DFT results

## monoclinic Mg3Zn5S5Se3 [Pm], phosphorus dopant on a selenium site (site 3 of 3), substituted fraction x = 1/6
HSE results
theoretical energy separation between the highest filled and lowest empty states: 0.000 eV

## rhombohedral PbBi2Po4 [R-3m], neutral native bismuth interstitial, 28 atoms/cell
rVV10 results
theoretical energy separation between the highest filled and lowest empty states: 0.000 eV

## tetragonal AgCuHgSnTe4 [I-4], neutral mercury vacancy, 32 atoms/cell
GGA-PBEsol results
theoretical energy separation between the highest filled and lowest empty states: 0.000 eV

## triclinic Sc2BiSbTe6 [P1], arsenic dopant on a tellurium site (site 4 of 6), substituted fraction x = 1/18
HSE06+D3(BJ) results
theoretical energy separation between the highest filled and lowest empty states: 0.487 eV
net spin magnetisation per cell: 1 Bohr magnetons
largest local magnetic moment (spin contribution): 0.318 Bohr magnetons

## Pb3Sn2S2Te3 [Cm]
GGA-PBEsol results
theoretical energy separation between the highest filled and lowest empty states: 0.024 eV

## cubic LiSr4B3N6 [Im-3m], neutral boron vacancy, 28 atoms/cell
HSE results
theoretical energy separation between the highest filled and lowest empty states: 1.436 eV
net spin magnetisation per cell: 1 Bohr magnetons
largest local magnetic moment (spin contribution): 0.233 Bohr magnetons

## monoclinic La2NiPtO6 [C2/m], neutral platinum antisite on the lanthanum site, 30 atoms/cell
GGA-PBEsol results
remark: not the ground state; doubtful: the moment doesn't fit the electron count, so bands are partly filled on this k-mesh
theoretical energy separation between the highest filled and lowest empty states: 0.000 eV

## cubic FrSnBr3 [Pm-3m], aluminum dopant on a tin site, x_Al = 12.5%
rev-vdW-DF2 results
theoretical energy separation between the highest filled and lowest empty states: 0.000 eV

## orthorhombic CsPdCl3 [Ibam], gold dopant on a palladium site, substituted fraction x = 1/8
HSE results
theoretical energy separation between the highest filled and lowest empty states: 1.794 eV
net spin magnetisation per cell: 1 Bohr magnetons
largest local magnetic moment (spin contribution): 0.442 Bohr magnetons

## Ti4InN3 [P63/mmc]
vdW-DF3-opt1 results
theoretical energy separation between the highest filled and lowest empty states: 0.000 eV

## ZnIn2SSe3 [P1], Sb substituting for Se (site 2 of 3), 1 in 15
LDA results
theoretical energy separation between the highest filled and lowest empty states: 0.086 eV

## W2Se3Te, sulfur dopant on a selenium site (site 1 of 3) in a sheet, x_S = 5.56%
HSE03 results
remark: doubtful: the result may owe much to the strain of another method's geometry
theoretical energy separation between the highest filled and lowest empty states: 0.279 eV